Calculated properties

Calculations on the (10-14) surface of NaInO2 (space group R-3m) (ending in O over NaIn) with r²SCAN yield an outward shift δz of outer O atoms with respect to mid-slab of 0.00 Å.
With r²SCAN, we obtain for a (112)-oriented CaPdIn4 surface (space group Cmcm) (outermost layer In, subsurface Pd) a half the trace of the surface stress tensor (tensile positive) of 0.9 N/m.
Calculations on the (10-11) surface of RbGdSe2 (space group R-3m) (ending in half a plane of Rb over Se, from the bulk band edges) with HSE06 yield an ionization energy of 4.71 eV.
With HSE06, we obtain for C replacing N in ordered In0.125Al0.875N (space group Cm) (site at 0.28 0 0.67, multiplicity 2, Wyckoff letter a) a (3+/+) level relative to the valence band maximum of 0.30 eV, a (3+/+) level's depth below the conduction band minimum of 4.25 eV, a (+/0) level relative to the valence band maximum of 0.41 eV, a (+/0) level's depth below the conduction band minimum of 4.14 eV, a (0/-) level relative to the valence band maximum of 1.59 eV and a (0/-) level's depth below the conduction band minimum of 2.96 eV.